We ran MACE-MPA-0 (machine-learned potential) on cubic NdB6 (neodymium hexaboride) (space group Pm-3m) and found that its Hill shear modulus is 90.65 GPa, its isotropic Young's modulus in the Voigt–Reuss–Hill (VRH) scheme is 236.2 GPa, its elastic modulus C11 is 404.2 GPa, its elastic modulus C12 is 97.88 GPa and its elastic modulus C44 is 62.90 GPa. As measured, it has a C11 of 469 GPa (single crystal, 200 K, ultrasonic), a C12 of 73 GPa (single crystal, 200 K, ultrasonic) and a C44 of 59 GPa (single crystal, 200 K, ultrasonic).
We ran EAM (force field) on tetragonal Ag6AuPd (space group P4/mmm) (uniaxial [001] strain of -3%) and found that its E_strain is 2.510 meV atom⁻¹ and its uniaxial stress (tension positive) is -1.559 GPa.
When trigonal MgCaSrBaGe2O8 (space group P3m1) is calculated with PBE, the E_f is -2.45 eV per atom.
We ran PET-OMAD-S (machine-learned potential) on monoclinic Al2Ga3InP6 (space group Cm) and found that its volume is 21.1 Å³/atom.
We ran EAM (force field) on tetragonal NiPdFe2 (space group P4/mmm) and found that its wavenumber of the lowest-lying optical phonon at the Brillouin zone centre (negative if imaginary) is 139.8 cm⁻¹.
We ran MACE-MPA-0 (machine-learned potential) on cubic MnAu (space group Pm-3m) (keeping the NiMn lattice) and found that its elastic modulus C11 is 375.9 GPa, its elastic modulus C12 is 382.1 GPa and its elastic modulus C44 is 213.2 GPa.
When orthorhombic ordered PtGe0.5Si0.5 (space group Pmn21) (uniaxial [010] strain of +1.5%, laterally clamped) is calculated with PBE, the density of electronic states g(E) within roughly 0.2 eV on either side of the Fermi level is 0.236 states/eV per atom.
When monoclinic NiZr3Si4 (space group Pm) is calculated with LDA, the calculated E_gap is 0.00 eV.